{"compound": "orthorhombic TaTe3", "space_group": "No. 63", "method": "r2SCAN+rVV10", "bulk modulus K [GPa]": 42}
{"compound": "rhombohedral Mg2Cu3Al2", "space_group": "No. 166", "method": "DFT (r2SCAN)", "real permittivity ε′ at 633 nm": 2.4, "imaginary permittivity ε″ at 633 nm": 9.5}
{"compound": "hexagonal ZrAuGa", "space_group": "No. 186", "method": "DFT (r2SCAN)", "nearest-neighbour Au–Ga distance [Å]": 2.60, "nearest-neighbour Zr–Au distance [Å]": 2.83}
{"compound": "monoclinic Rb2CaThSe4", "space_group": "No. 10", "method": "r2SCAN+rVV10", "B/G": 1.69, "speed of sound (longitudinal) [km s⁻¹]": 3.65, "speed of sound (transverse waves) [km s⁻¹]": 2.10, "average speed of sound [km s⁻¹]": 2.33, "Debye characteristic temperature [K]": 218, "minimum lattice contribution to the thermal conductivity [W/(m K)]": 0.43}
{"compound": "orthorhombic Nb14RuPt", "space_group": "No. 65", "system": "99Ru Mössbauer resonance", "method": "DFT (r2SCAN)", "Ru IS vs. Ru metal [mm/s]": 0.05, "Ru quadrupole coupling constant [mm/s]": 0.96, "principal component of the electric field gradient at the ruthenium site [×10²¹ V/m²]": 12.4, "EFG asymmetry parameter η at the Ru site": 0.33}
{"compound": "orthorhombic C8H4ClNO2", "space_group": "No. 33", "method": "r2SCAN+rVV10", "average Bader charge of C [e]": 0.39, "average Bader charge of H [e]": 0.22, "average Bader charge of O [e]": -1.19, "average Bader charge of N [e]": -1.34, "average Bader charge of Cl [e]": -0.26}
{"compound": "MnTi4(PO4)6", "space_group": "R-3", "method": "r2SCAN+U", "average QTAIM atomic volume of Mn [Å^3]": 11.8, "average QTAIM atomic volume of Ti [Å^3]": 6.7, "average QTAIM atomic volume of P [Å^3]": 2.8, "average QTAIM atomic volume of O [Å^3]": 15.8}
{"compound": "monoclinic Ca2Mg3Pt2", "space_group": "No. 12", "method": "DFT (r2SCAN)", "Ca 3d partial density of states at the Fermi level per eV per Ca atom": 0.45, "Pt 5d partial density of states at the Fermi level per eV per Pt atom": 0.14}